Calculated properties

hexafluoroacetylacetone (enol) adsorbed on α-cristobalite SiO2(101) with 2.4 OSiMe3 and 2.4 OH per nm², adsorbed without dissociation, 0.61/nm²
functional: r2SCAN+rVV10
remark: not checked against measurements; distant slab atoms move, so it may depend on the cell's size; one of several forms of this termination; at best metastable, as a reacted form is lower in r2SCAN+rVV10
adsorption energy (negative if bound): -0.68 eV